Calculated properties

Task: estimate the MACE-MPA-0 (machine-learned potential) result for WVSn2S8 (space group C2/m).
Answer: lowest Γ-point phonon frequency excluding acoustic modes (imaginary reported as negative) -92.84 cm-1

Q: What does SevenNet-0+D3(BJ) (machine-learned potential) give for TiSnS₄ (space group P3m1)?
A: The lowest Γ-point phonon frequency excluding acoustic modes (imaginary reported as negative) is 28.34 cm-1.

Q: What does rigid-ion Morse (force field) give for LiNbO3-type MgTiO₃ (space group R3c)?
A: The lowest Γ-point phonon frequency excluding acoustic modes (imaginary reported as negative) is 210.7 cm-1.

Q: What does DFT-PBEsol give for rhombohedral KNbO₃ (space group R3m)?
A: The lowest Γ-point phonon frequency excluding acoustic modes (imaginary reported as negative) is 179.4 cm-1, the one-third of the trace of the high-frequency dielectric tensor is 5.548, the orientationally averaged refractive index in the long-wavelength limit is 2.356 and the birefringence (n_e − n_o) is -0.090.
As measured, KNbO3 (Amm2) has an electronic permittivity of 4.69 and a refractive index of 2.2 (single crystal, at 633 nm). As measured, KNbO3 (orthorhombic, Amm2) has a size of the birefringence of 0.1323 (single crystal, at 1064 nm).

Task: estimate the PET-OMat-S (machine-learned potential) result for InGaAlP₃ (space group Imm2).
Answer: lowest Γ-point phonon frequency excluding acoustic modes (imaginary reported as negative) 75.25 cm-1

Q: What does DFT-PBE give for IrRh (space group P4/mmm)?
A: The lowest Γ-point phonon frequency excluding acoustic modes (imaginary reported as negative) is 163.0 cm-1.

Q: What does DFT-PBEsol give for ZrO2 (space group P42/nmc) (+1% uniaxial strain along [110])?
A: The lowest Γ-point phonon frequency excluding acoustic modes (imaginary reported as negative) is 106.3 cm-1, the one-third of the trace of the high-frequency dielectric tensor is 5.600 and the orientationally averaged refractive index in the long-wavelength limit is 2.366.
As measured, ZrO2 (tetragonal, P42/nmc) has a refractive index of 2.05 (film, visible region, approximate). As measured, unstrained ZrO2 (tetragonal, P42/nmc) has an electronic permittivity of 4.9 (orientation average).

Q: What does SevenNet-l3i5 (machine-learned potential) give for Al₆As₂PSb₃ (space group P31m)?
A: The lowest Γ-point phonon frequency excluding acoustic modes (imaginary reported as negative) is 70.25 cm-1.

Q: What does DFT-PBEsol give for LaHg₃ (space group Pm3̄m)?
A: The lowest Γ-point phonon frequency excluding acoustic modes (imaginary reported as negative) is 43.28 cm-1.

Q: What does MACE-MPA-0 (machine-learned potential) give for HfTiN₂ (space group P4/mmm) (on the lattice of HfZrN2)?
A: The lowest Γ-point phonon frequency excluding acoustic modes (imaginary reported as negative) is 113.5 cm-1.

Task: estimate the DFT-PBE result for Al2PSb (space group R3m) (+0.5% biaxial strain in the (0001) plane).
Answer: lowest Γ-point phonon frequency excluding acoustic modes (imaginary reported as negative) 75.14 cm-1

Q: What does DFT (LDA) give for SnGe (space group P6₃mc) (+1.2% biaxial strain in the (11-20) plane)?
A: The lowest Γ-point phonon frequency excluding acoustic modes (imaginary reported as negative) is 36.71 cm-1.